DFT results

1. beta-trisilicon tetranitride, As atom occupying a N lattice site, N site, CN = 3 (Si), d$_{avg}$ = 1.74 Å, M = 0 μB (q = 0), 1 μB (q = -1): HISS (remark: one charge is never the lowest (negative U); such values missed their lab check) vertical photoionization energy (electron release from charge -1) 2.79 eV, vertical emission energy if radiative (hole capture at charge -1) 3.84 eV
2. clean RuAl(110), surface Ru atom (bonded to H, 6 Al and 4 Ru; level with the adsorbate-free surface's top heavy atom; one of 2 alike) beside intact adsorbed Zr(NMe2)4, coverage = 1.00/nm2: PBEsol ΔSCF on r2SCAN+rVV10 geometries (remark: its lab check passed, but had no case like this; its calibration, in a metal, may not carry over) core-level Ru 3d5/2 binding energy (from the Fermi level, calibrated to one measured line) 278.58 eV
3. gaseous AlH2(tBu)⁻, doublet, anion of: (tert-butyl)dihydridoaluminium: ωB97X-D3(BJ) zero-point energy 3.599 eV
4. amorphous oxide of In and Zn in the atomic ratio 1:3, O atom (bonded to 3 In and 2 Zn; to 2 In and 2 Zn without the defect; 2.93 Å from the defect) at an O vacancy (charge 0; the missing O was bonded to 1 In and 3 Zn; nearest metals Zn at 1.4 Å, Zn at 1.8 Å, In at 2.0 Å, Zn at 2.5 Å and Zn at 3.1 Å): r2SCAN (remark: not checked against measurements; a learned potential made the glass; the structure isn't a minimum in HSE06; with the core hole its sign may differ) initial-state O 1s binding-energy shift (relative to its element's mean in the defect-free film) -0.01 eV, initial-state O 1s binding-energy shift (relative to the same atom without the defect) 0.10 eV
5. gas-phase dissociation AlMe2I⁻ → AlMeI⁻ + CH3: ωB97M-V//ωB97X-D3(BJ) (remark: not checked against measurements) dissociation energy at 0 K 2.18 eV
6. In-Ga-Zn oxide (amorphous, 1:3:2 metal atomic ratio), Zn atom (bonded to 4 O at 1.91 to 2.06 Å), non-defective cell, melt-quench realization 4: r2SCAN with semicore states (remark: such values missed their lab check; a learned potential made the glass) quadrupole coupling C_Q of ⁶⁷Zn 22.5 MHz
7. zinc-blende Si$_{0.5}$Ge$_{0.5}$, Fe in an interstitial position, an ordered alloy, charge 0, spin 1, about Td symmetry, nucleus: Ge with 4 Si at 2.39 to 2.42 Å and 1 Fe at 2.80 Å, 2.8 Å from the atom with the most spin, mean of 6 alike: r2SCAN on HSE06 geometries (remark: the isotropic part lacks core polarization) isotropic ⁷³Ge hyperfine coupling a -4.57 MHz, axial ⁷³Ge hyperfine coupling b (A∥ = a + 2b) 0.41 MHz
8. amorphous In-Ga oxide (In:Ga = 1:5), O atom (bonded to 2 In and 2 Ga; 3.63 Å from the defect) at an O vacancy holding one H (charge +1; as H on metal; the missing O was bonded to 1 In and 3 Ga; nearest metals Ga at 2.0 Å, In at 2.3 Å, Ga at 2.4 Å, Ga at 2.9 Å and In at 3.6 Å): LAK on r2SCAN geometries (remark: such values missed their lab check; a learned potential made the glass) quadrupole coupling C_Q of ¹⁷O 3.46 MHz
9. pair of neutral Ag and Cs atoms in vacuum, spin treatment: unrestricted, state: lowest found: scalar-relativistic r2SCAN net number of unpaired spins (2.6 Å apart) 0.00
10. twin boundary in TaN (WC-type, twin plane (11$\bar{2}$6)): r2SCAN + Landauer transport (remark: this method missed its lab check on pure metals' clean boundaries; sensitive to the cell, as the crystal has few channels) specific resistance 183 fΩ m², mean electron reflection probability 81.9 %, Landauer conductance per area 0.004465 ×10¹⁵ S/m²
11. ligand substitution [Co(H$_2$O)$_6$]³⁺ + C$_5$H$_7$O$_2$⁻ → [Co(C$_5$H$_7$O$_2$)(H$_2$O)$_4$]²⁺ + 2 H$_2$O in water, ligand, in any protonation state: acetylacetonate: ωB97M-V/C-PCM//B3LYP-D4 with no outer waters (remark: the same calculation in ωB97M-V/SMD missed its lab check; a ligand is largely a radical, so the oxidation state is only formal) log10 of the binding constant at 25 °C 50.5
12. amorphous SiO2 with 4.1 OH per nm², reaction AlMe2(OiPr) → AlC4H10O* + CH3* (AlMe2(OiPr) = isopropoxodimethylaluminium), 1.45 nm² cell: HSE06-D3(BJ)//r2SCAN+rVV10 (remark: not checked against measurements; one patch of a glass that a learned potential made; the slab has a lower form) reaction energy (from the separated reactants to the adsorbed products) -2.19 eV